Computed values

- hexagonal BN, nearest-neighbor B_N–Al_B pair, defect charge 0, lattice constants taken from experiment: r²SCAN (remark: such values missed their lab check) initial-state N 1s core-level binding energy shift relative to the pristine crystal for an atom 2.1 Å from the defect center -0.83 eV, initial-state N 1s core-level binding energy shift relative to the pristine crystal for an atom 2.2 Å from the defect center -0.91 eV, initial-state EB(defective) − EB(pristine) for N 1s, averaged over 2 atoms 2.7 Å from the defect center -0.38 eV, initial-state N 1s core-level binding energy shift relative to the pristine crystal for an atom 2.9 Å from the defect center 0.05 eV, initial-state ΔEB(N 1s), defective minus perfect crystal, for a single atom 3.0 Å from the defect centre (lower signed value of 2 site types there) -0.01 eV, N 1s BE(defective) − BE(pristine), initial state only, single atom, higher-valued of 2 kinds of site at 3.0 Å from the defect centre 1.54 eV